DFT results

When isopropoxodimethylaluminium adsorbed on amorphous SiO2 with 4.1×10¹⁴ OH/cm² (at a gas pressure of 10 Pa, in a 1.45 nm² simulation cell) is calculated with transition-state theory on ωB97M-V//r²SCAN+rVV10 (remark: not checked against measurements; one patch of a glass that a learned potential made; the reference surface relaxed to a lower form; the slab has a lower form), the log10 of the equilibrium fractional coverage by the intact molecule, ignoring reactions (250 °C) is -0.3.
When HfI4 adsorbed on bare Ru(0001) (1.01 nm² cell, gas at 10 Pa) is calculated with transition-state theory on r²SCAN+rVV10, the log10 of the equilibrium fractional coverage by the intact molecule, ignoring reactions (250 °C) is 0.0.
When methoxo(methyl)bis(methylcyclopentadienyl)hafnium adsorbed on a full inhibitor layer of ethanol (bound by EtOH → C2H5O* + ½ H2; 6.7 per nm²), less one molecule per cell, on clean W(110) (at a gas pressure of 10 Pa, in a 1.48 nm² simulation cell) is calculated with transition-state theory on rev-vdW-DF2//r²SCAN+rVV10 (remark: not checked against measurements; the reference layer relaxed to a lower form; with estimated vibrations), the log10 of the equilibrium fractional coverage by the intact molecule, ignoring reactions (250 °C) is -10.2.
We ran transition-state theory on ωB97M-V//r²SCAN+rVV10 on tetrakis(ethylmethylamido)hafnium adsorbed on β-Si3N4(0001) with 6.0 × 10¹⁴ cm⁻² OH and 6.0 × 10¹⁴ cm⁻² NH (at a gas pressure of 10 Pa, in a 1.50 nm² simulation cell) (remark: not checked against measurements; the slab has a lower form) and found that its log10 of the equilibrium fractional coverage by the intact molecule, ignoring reactions (250 °C) is -6.3.
When bis(ethylbenzene)molybdenum adsorbed on a full inhibitor layer of 3-hexyne (bound by hexyne → C6H9* + ½ H2; 2.8 per nm²) on bare TiN(100) surface (at a gas pressure of 10 Pa, in a 1.78 nm² simulation cell) is calculated with transition-state theory on rev-vdW-DF2//r²SCAN+rVV10 (remark: not checked against measurements; a structure isn't fully relaxed; its electronic state is in doubt; with estimated vibrations), the log10 of the equilibrium fractional coverage by the intact molecule, ignoring reactions (250 °C) is -8.5.
When (ethylcyclopentadienyl)(pyrrolyl)ruthenium adsorbed on amorphous Ta2O5 with 4.7×10¹⁴ OH/cm² (at a gas pressure of 10 Pa, in a 1.27 nm² simulation cell) is calculated with transition-state theory on HSE06-D3(BJ)//r²SCAN+rVV10 (remark: not checked against measurements; one patch of a glass that a learned potential made; the slab has a lower form), the log10 of the equilibrium fractional coverage by the intact molecule, ignoring reactions (250 °C) is 0.0.
When aniline adsorbed on disordered RuO2 layer on Ru(0001), with 3.8 OH per nm² (a model of ruthenium's native oxide) (1.57 nm² cell, gas at 10 Pa) is calculated with transition-state theory on r²SCAN+rVV10 (remark: not checked against measurements; one patch of a glass that a learned potential made), the log10 of the equilibrium fractional coverage by the intact molecule, ignoring reactions (250 °C) is 0.0.
We ran transition-state theory on optB88-vdW//r²SCAN+rVV10 on tetrakis(dimethylamido)hafnium adsorbed on a full inhibitor layer of butanethiol (bound by BuSH + OH* → C4H9S* + H2O; 2.7 per nm²), less one molecule per cell, on amorphous TiO2 with 4.1×10¹⁴ OH/cm² (at a gas pressure of 10 Pa, in a 1.46 nm² simulation cell) (remark: not checked against measurements; one patch of a glass that a learned potential made; with estimated vibrations) and found that its log10 of the equilibrium fractional coverage by the intact molecule, ignoring reactions (250 °C) is -0.4.
We ran transition-state theory on optB88-vdW//r²SCAN+rVV10 on MoO2Cl2 adsorbed on a full inhibitor layer of hexamethyldisilazane (bound by SiMe3(NHSiMe3) → SiC3H10N* + SiC3H9*; 1.3 per nm²) on clean Mo(110) (at a gas pressure of 10 Pa, in a 1.54 nm² simulation cell) (remark: not checked against measurements; the adsorbed precursor is ionized, so this holds only at about one per cell; with estimated vibrations) and found that its log10 of the equilibrium fractional coverage by the intact molecule, ignoring reactions (400 °C) is -8.4.
When tetrakis(dimethylamido)hafnium adsorbed on a full inhibitor layer of ethanol (bound by EtOH + OH* → C2H5O* + H2O; 5.9 per nm²), less one molecule per cell, on amorphous HfO2 with 6.7×10¹⁴ OH/cm² (at a gas pressure of 10 Pa, in a 1.19 nm² simulation cell) is calculated with transition-state theory on r²SCAN+rVV10 (remark: not checked against measurements; one patch of a glass that a learned potential made; with estimated vibrations), the log10 of the equilibrium fractional coverage by the intact molecule, ignoring reactions (250 °C) is -8.0.
We ran transition-state theory on optB88-vdW//r²SCAN+rVV10 on HfCl4 adsorbed on a full inhibitor layer of butylphosphonic acid (bound by BuPO3H2 → PC4H10O3* + ½ H2; 5.4 per nm²) on clean Cu(111) (at a gas pressure of 10 Pa, in a 1.48 nm² simulation cell) (remark: not checked against measurements; with estimated vibrations) and found that its log10 of the equilibrium fractional coverage by the intact molecule, ignoring reactions (250 °C) is -9.3.
We ran transition-state theory on rev-vdW-DF2//r²SCAN+rVV10 on SiH4 adsorbed on bare Si(100), with buckled dimers (p(2×2)) (1.18 nm² cell, gas at 10 Pa) (remark: this method missed its lab check on desorption) and found that its log10 of the equilibrium fractional coverage by the intact molecule, ignoring reactions (250 °C) is -7.4.
When 2,2,6,6-tetramethyl-3,5-heptanedione (enol) adsorbed on amorphous Al2O3 with 7.2×10¹⁴ OH/cm² (at a gas pressure of 10 Pa, in a 2.22 nm² simulation cell) is calculated with transition-state theory on optB88-vdW//r²SCAN+rVV10 (remark: not checked against measurements; one patch of a glass that a learned potential made; the slab has a lower form), the log10 of the equilibrium fractional coverage by the intact molecule, ignoring reactions (250 °C) is -0.4.
We ran transition-state theory on rev-vdW-DF2//r²SCAN+rVV10 on MoO2Cl2 adsorbed on a full inhibitor layer of acetylacetone (enol) (bound by Hacac + OH* → C5H7O2* + H2O; 3.0 per nm²), less one molecule per cell, on hydroxylated ZrO2(-111) in the monoclinic phase, with 4.5 bridging OH/nm² (at a gas pressure of 10 Pa, in a 1.33 nm² simulation cell) (remark: not checked against measurements; the reference layer relaxed to a lower form; with estimated vibrations) and found that its log10 of the equilibrium fractional coverage by the intact molecule, ignoring reactions (400 °C) is -7.0.
When H2O adsorbed on a full inhibitor layer of (dimethylamino)trimethylsilane (bound by SiMe3(NMe2) → SiC5H14N* + ½ H2; 1.8 per nm²) on clean Pt(111) (at a gas pressure of 10 Pa, in a 1.67 nm² simulation cell) is calculated with transition-state theory on rev-vdW-DF2//r²SCAN+rVV10 (remark: r2SCAN+rVV10 missed its lab check on layers' densities and losses), the log10 of the equilibrium fractional coverage by the intact molecule, ignoring reactions (250 °C) is -8.2.